DFT results

formula	space group	functional	energy of formation [eV per atom]
Zn<sub>2</sub>AuInO<sub>4</sub>	P6<sub>3</sub>/mmc	r²SCAN	-1.4